According to vdW-DF-C09, orthorhombic MgTe in Cmc2₁ has a m_h* (harmonic average over directions) of 0.460 m₀.

According to PBEsol+SOC, antifluorite Na₂Se in Fm3̄m (pressure: 3 GPa) has a m_h* (harmonic average over directions) of 0.709 m₀.

According to DFT-r2SCAN, tetragonal AlGa₂As₃ in I4̄m2 (under uniaxial strain of +0.75% in the [100] direction) has a m_h* (harmonic average over directions) of 0.168 m₀, an energy difference ΔE with respect to the unstrained lattice of 0.495 meV atom⁻¹ and a uniaxial tensile stress (negative in compression) of 0.896 GPa.

At the DFT-PBE level, B2 CsBr (remark: doubtful) shows a m_h* (harmonic average over directions) of 1.408 m₀.

At the DFT-PBE level, zinc-blende ZnSe in F-43m (+2% uniaxial strain along [001]) shows a m_h* (harmonic average over directions) of 0.204 m₀, an energy difference ΔE with respect to the unstrained lattice of 1.433 meV atom⁻¹ and a uniaxial tensile stress (negative in compression) of 0.981 GPa. Measurements on unstrained ZnSe (zincblende, F-43m) find a hole mass of 0.6 m_e (300 K).

At the DFT-PBEsol level, 3R-GaAgO₂ (remark: doubtful) shows a m_h* (harmonic average over directions) of 0.650 m₀.

At the DFT (LDA) level, cubic Ca₃SbCl₃ in Pm3̄m shows a m_h* (harmonic average over directions) of 0.306 m₀, a modulus of rigidity (Hill average) of 25.17 GPa, an isotropic Young's modulus in the Voigt–Reuss–Hill (VRH) scheme of 62.19 GPa, a second-order elastic constant C11 of 96.28 GPa and a second-order elastic constant C12 of 10.58 GPa.

At the WC level, beta-cristobalite SiO₂ in I4̄2d (under uniaxial strain of +2% in the [001] direction, other dimensions fixed) shows a m_h* (harmonic average over directions) of 2.950 m₀.

At the mBJ level, beta-SrCN₂ shows a m_h* (harmonic average over directions) of 1.066 m₀.

At the DFT-r2SCAN level, SrMg2N2 in P-3m1 (on the lattice of CaMg2N2) shows a m_h* (harmonic average over directions) of 0.532 m₀.

According to DFT-PBEsol, NaCl-type BaSe (under uniaxial strain of -1.5% in the [110] direction) has a m_h* (harmonic average over directions) of 0.497 m₀, an energy difference ΔE with respect to the unstrained lattice of 1.263 meV atom⁻¹ and a uniaxial tensile stress (negative in compression) of -0.714 GPa.

According to DFT-PBEsol, cubic BN in F4̄3m (-2% (110) biaxial strain) has a m_h* (harmonic average over directions) of 0.522 m₀, an energy difference ΔE with respect to the unstrained lattice of 16.08 meV atom⁻¹ and a mean in-plane stress (negative in compression) of -22.19 GPa.